With hybrid DFT (HSE06), we obtain for a substitutional Te impurity at the Se site in stannite-type Cu2CdSnSe4 (1/16 substitution) (remark: doubtful: it includes the strain energy of another functional's geometry) a ΔE_sub of 0.42 eV. With optB88-vdW, we obtain for a substitutional Na impurity at the Ba site in barium tin oxide BaSnO3 (Imma, No. 74) (1/6 substitution) (remark: doubtful: it includes the strain energy of another functional's geometry) a ΔE_sub of 5.36 eV. With hybrid DFT (HSE06), we obtain for a substitutional Ag impurity at the Cd site in Cu2CdGeS3Se (Cm, No. 8) (1/4 substitution) (remark: doubtful: it includes the strain energy of another functional's geometry) a ΔE_sub of 1.64 eV. With DFT (r2SCAN), we obtain for a substitutional Ag impurity at the Pt site in intermetallic Mo5RuPtAl (Pmm2, No. 25) (1/4 substitution) a ΔE_sub of 2.19 eV. Calculations on a substitutional Al impurity at the Si site (site 3 of 9) in tin silicide Sn7Si9 (Cm, No. 8) (1/27 substitution) with DFT (r2SCAN) (remark: doubtful: it includes the strain energy of another functional's geometry) yield a ΔE_sub of 0.35 eV. Calculations on C substituting for N (site 1 of 2) in Hf2ZrN2 (R3m) (1 in 14) with MACE-MPA-0 (machine-learned potential) yield a ΔE_sub of 1.42 eV. With PET-OMat-S (machine-learned potential), we obtain for a substitutional Zn impurity at the Ti site in cubic SrTiO3 (1/8 substitution) a ΔE_sub of 8.35 eV. With PET-OMAD-S (machine-learned potential), we obtain for Cl substituting for Te in Sc3As2Te (P63/mmc) (1 in 8) a ΔE_sub of -0.09 eV. With SevenNet-l3i5 (machine-learned potential), we obtain for a substitutional Ru impurity at the Rh site in intermetallic Mg5RhAg (P4/mmm, No. 123) (1/4 substitution) a ΔE_sub of 1.28 eV. With hybrid DFT (HSE06), we obtain for a substitutional Ga impurity at the Al site (next to 3 Al and 5 Au) in intermetallic Sr2Au5Al5 (Pmmm, No. 47) (1/10 substitution) a ΔE_sub of 0.19 eV. With WC, we obtain for Fe substituting for Mn in MgMnC2O6 (R-3) (1 in 4) (remark: doubtful: it includes the strain energy of another functional's geometry) a ΔE_sub of 1.34 eV. With DFT (r2SCAN), we obtain for a substitutional C impurity at the N site (next to 3 Hf and 3 Mo) in hafnium zirconium molybdenum nitride HfZrMoN3 (P6_3mc, No. 186) (1/24 substitution) a ΔE_sub of 0.60 eV. Calculations on a substitutional Te impurity at the S site in Pb4SSe3 (P-1, No. 2) (1/4 substitution) with hybrid DFT (HSE06) (remark: doubtful: it includes the strain energy of another functional's geometry) yield a ΔE_sub of 0.36 eV. Calculations on Ta substituting for Mn in tau-MnAl (P4/mmm) (1 in 16) with DFT-PBEsol yield a ΔE_sub of 0.85 eV. With DFT-PBEsol, we obtain for a substitutional Pb impurity at the Al site (next to 9 Al and 3 Cr) in intermetallic CrAl5 (C2/c, No. 15) (1/30 substitution) a ΔE_sub of 2.33 eV. With OFR2, we obtain for a substitutional In impurity at the Mo site (next to 6 S) in TiMoS3Te (P3m1, No. 156) (1/6 substitution) (remark: doubtful: it includes the strain energy of another functional's geometry) a ΔE_sub of 3.45 eV. With MACE-MPA-0 (machine-learned potential), we obtain for a substitutional Ni impurity at the Cr site in CrSbSe3 (Pnma, No. 62) (1/8 substitution) a ΔE_sub of 1.00 eV. Calculations on a substitutional Ge impurity at the Sn site in lead tin sulfide PbSnS2 (R3m, No. 160) (1/7 substitution) with DFT (LDA) (remark: doubtful: it includes the strain energy of another functional's geometry) yield a ΔE_sub of 0.40 eV. Calculations on a substitutional Y impurity at the vanadium site in D022 VAl3 (1/9 substitution) with DFT (r2SCAN) yield a ΔE_sub of 1.42 eV. With r2SCAN+SOC, we obtain for a substitutional In impurity at the Sn site (site 1 of 2) in intermetallic Pd12AgSn3 (P4/mmm, No. 123) (1/6 substitution) (remark: doubtful: it includes the strain energy of another functional's geometry) a ΔE_sub of 0.02 eV. Calculations on a substitutional Na impurity at the Nb site in fergusonite LuNbO4 (1/4 substitution) with DFT (r2SCAN) yield a ΔE_sub of 12.38 eV. With DFT-PBEsol, we obtain for C substituting for N (site 3 of 3) in WMo4N5 (P-6m2) (1 in 20) a ΔE_sub of -0.04 eV. With hybrid DFT (HSE06), we obtain for Hf substituting for Ti (site 2 of 3) in Ti5MoCo4 (P4/mmm) (1 in 20) a ΔE_sub of 0.16 eV. With DFT-PBEsol, we obtain for a substitutional Au impurity at the As site in Cu3AsS4 (P-43m, No. 215) (1/4 substitution) a ΔE_sub of 0.72 eV. With r2SCAN+D3(BJ)-ATM+SOC, we obtain for a substitutional Se impurity at the S site in a sheet of YSI (1/12 substitution) (remark: doubtful: it includes the strain energy of another functional's geometry) a ΔE_sub of 0.57 eV. With optB88-vdW, we obtain for a substitutional Sb impurity at the Ti site in 1T-TiS2 (P-3m1, No. 164) (1/9 substitution) (remark: doubtful: it includes the strain energy of another functional's geometry) a ΔE_sub of 4.59 eV. With hybrid DFT (HSE06), we obtain for a substitutional Si impurity at the Ga site (next to 3 As and 1 P) in In5Ga3PAs7 (Pmm2, No. 25) (1/6 substitution) (remark: doubtful: it includes the strain energy of another functional's geometry) a ΔE_sub of 1.62 eV. With MS0, we obtain for a substitutional Li impurity at the Mg site in intermetallic SrCa3Mg (Pm-3m, No. 221) (1/6 substitution) (remark: doubtful: it includes the strain energy of another functional's geometry) a ΔE_sub of 0.22 eV. With hybrid DFT (HSE06), we obtain for a substitutional Bi impurity at the Te site in francium potassium silver telluride FrKAg2Te2 (P-3m1, No. 164) (1/8 substitution) (remark: doubtful: it includes the strain energy of another functional's geometry) a ΔE_sub of 2.19 eV. Calculations on a substitutional Ga impurity at the Sn site (8-fold site) in intermetallic BaPtSn3 (I4mm, No. 107) (1/15 substitution) with hybrid DFT (HSE06) yield a ΔE_sub of 0.11 eV. Calculations on a substitutional Sn impurity at the Al site in intermetallic Zr3In2Al (P4/mmm, No. 123) (1/4 substitution) with r2SCAN+SOC (remark: doubtful: it includes the strain energy of another functional's geometry) yield a ΔE_sub of 0.02 eV. Calculations on a substitutional Sb impurity at the Se site in chalcopyrite AgAlSe2 (I-42d, No. 122) (1/16 substitution) with MACE-MPA-0 (machine-learned potential) yield a ΔE_sub of 1.66 eV.